monoclinic VNa2S2F [C2/m, monoclinic], applied [010]–[100] shear of +1.12% by DFT-HSE06 -> total magnetic moment per atom 0.00 μ_B/atom
trigonal Li2ErLaSi2 [P-3m1, trigonal], constrained to the LaErCu2Si2 lattice by DFT-PBEsol -> total magnetic moment per atom 0.46 μ_B/atom
trigonal Mn2HfCa3O9 [P-3m1, trigonal] by DFT-HSE06 -> total magnetic moment per atom 0.00 μ_B/atom
FePtF6 [P-31c], spins ferromagnetic by DFT-HSE06 -> total magnetic moment per atom 0.50 μ_B/atom
Ba2MnZn2As2O2 [I4/mmm], spins alternating (001) planes by DFT-PBEsol -> total magnetic moment per atom 0.00 μ_B/atom
Mn3Si [Pm-3n] by LAK -> total magnetic moment per atom 2.83 μ_B/atom
Cs2KVBr6 [Fm-3m], spins alternating (111) planes by DFT-r2SCAN -> total magnetic moment per atom 0.00 μ_B/atom
Co2AlSi [Fm-3m], spins ferromagnetic by rVV10 -> total magnetic moment per atom 0.29 μ_B/atom
tetragonal Ni2Rh5 [I4/mmm, tetragonal], at p = 8 GPa by DFT-PBEsol (remark: doubtful) -> total magnetic moment per atom 0.00 μ_B/atom
tetragonal CoW8 [I4/mmm, tetragonal], constrained to the V8Co lattice by DFT-PBEsol -> total magnetic moment per atom 0.10 μ_B/atom
tetragonal Ga2MnSe4 [I-4, tetragonal] by TPSS -> total magnetic moment per atom 0.71 μ_B/atom
tetragonal Ru3MnW2 [P4/mmm, tetragonal] by DFT-r2SCAN (remark: not the ground state; doubtful) -> total magnetic moment per atom 0.36 μ_B/atom
monoclinic Ni3CoCa2 [C2/m, monoclinic] by DFT-r2SCAN -> total magnetic moment per atom 0.00 μ_B/atom
tetragonal In3NiMn2 [P4/mmm, tetragonal], (110)-plane biaxial strain: +2% by DFT-r2SCAN -> total magnetic moment per atom 1.15 μ_B/atom
orthorhombic CoGdGe3 [Pmn2_1, orthorhombic] by LDA+U -> total magnetic moment per atom 1.40 μ_B/atom
triclinic Cr2BaAs2O8 [P1, triclinic] by PBE+U -> total magnetic moment per atom 0.61 μ_B/atom
CoAgRu6 [P2/m] by DFT-r2SCAN -> total magnetic moment per atom 0.26 μ_B/atom
C10H22MnN4O16P4 [P-1] by r2SCAN+rVV10 -> total magnetic moment per atom 0.09 μ_B/atom
orthorhombic Pd5Co [Cmmm, orthorhombic], magnetic ordering: UUD by DFT-PBEsol -> total magnetic moment per atom 0.21 μ_B/atom
tetragonal CuGd2O4 [I4/mmm, tetragonal], uniaxially strained by -0.8% along [100] by DFT-PBEsol -> total magnetic moment per atom 2.00 μ_B/atom
α-Fe2O3 [R-3c] by optB88-vdW+SOC -> total magnetic moment per atom 1.20 μ_B/atom [expt.: saturation moment per atom 0.002 μB (α (hematite), in a saturating field, along perpendicular to [111], weak ferromagnetic moment of canted antiferromagnet)]
cubic AlFeNbMg [F-43m, cubic], constrained to the MgNbRuAl lattice by DFT-PBEsol -> total magnetic moment per atom 0.00 μ_B/atom
orthorhombic NiCo2Rh [Pmm2, orthorhombic], +1.5% (001) biaxial strain, out-of-plane dimension fixed by DFT-r2SCAN -> total magnetic moment per atom 1.35 μ_B/atom
cubic Mn2Np [Fd-3m, cubic] by r2SCAN+SOC -> total magnetic moment per atom 1.11 μ_B/atom [expt.: Mn2Np (Laves phase, Fd-3m): saturation moment per atom 0.133 μB (polycrystal, 5 K, extrapolated to saturation)]
hexagonal MnP2 [P6/mmm, hexagonal] by DFT-r2SCAN (remark: not the ground state) -> total magnetic moment per atom 0.00 μ_B/atom
tetragonal NiLaO2 [P4/mmm, tetragonal], uniaxially strained by +1.6% along [001] by DFT-r2SCAN -> total magnetic moment per atom 0.23 μ_B/atom
Fe13Ga3 [Amm2] by TASK -> total magnetic moment per atom 2.21 μ_B/atom
Magnéli phase V9O17 by DFT (LDA) -> total magnetic moment per atom 0.42 μ_B/atom
hexagonal Ir6FeTi [P-6m2, hexagonal] by DFT-r2SCAN (remark: not the ground state) -> total magnetic moment per atom 0.35 μ_B/atom
trigonal Cu3FeC6N6 [P-31m, trigonal], (11-20)-plane biaxial strain: -1% by DFT-PBEsol -> total magnetic moment per atom 0.06 μ_B/atom
cubic Pb2FeHfO6 [Fm-3m, cubic] by DFT-PBEsol -> total magnetic moment per atom 0.20 μ_B/atom
NaAgMnTe2 [Cm], at 1.5 GPa by mBJ -> total magnetic moment per atom 0.00 μ_B/atom